DFT results

LAK gives CuRhScSi in F4̄3m a formation energy per atom of -0.57 eV/atom. r2SCAN+D3(BJ) predicts that HgCu₂SiSSe₃ in Cm (remark: doubtful: it includes the strain energy of another functional's geometry) has a formation energy per atom of -0.39 eV/atom. r²SCAN predicts that GaZr₃ in P6₃/mmc has a formation energy per atom of -0.34 eV/atom. TM predicts that LiAuTiMg in F4̄3m has a formation energy per atom of -0.25 eV/atom. DFT-LDA predicts that Al₂CoLaZn in P4/mmm has a formation energy per atom of -0.43 eV/atom. r2SCAN+D3(BJ) gives SiN in Pnnm a formation energy per atom of -1.02 eV/atom. WC gives Pb₃S₂Se in P3̄m1 (remark: doubtful: it includes the strain energy of another functional's geometry) a formation energy per atom of -0.55 eV/atom. PET-OMat-S (machine-learned potential) gives CuCo₂Y₂ in Immm a formation energy per atom of -0.20 eV/atom. TM predicts that BiAuSrBa in F4̄3m has a formation energy per atom of -0.80 eV/atom. MACE-MPA-0 (machine-learned potential) gives Ni₂AuSi in I4/mcm a formation energy per atom of -0.20 eV/atom. SevenNet-l3i5 (machine-learned potential) gives Cs2KOBr in P4/mmm a formation energy per atom of -1.33 eV/atom. SevenNet-l3i5 (machine-learned potential) gives LaYRu2Ge2Si4 in Amm2 a formation energy per atom of -0.66 eV/atom. r²SCAN gives Cd₂Mg₂STe₃ in Pmm2 a formation energy per atom of -0.90 eV/atom. MACE-MPA-0 (machine-learned potential) gives PtLaAg in P4/nmm a formation energy per atom of -0.81 eV/atom. r²SCAN gives IrRhSrGe₂ in I4̄m2 a formation energy per atom of -0.79 eV/atom. DFT-LDA gives AuCaAs in P6₃mc (remark: doubtful: it includes the strain energy of another functional's geometry) a formation energy per atom of -0.92 eV/atom.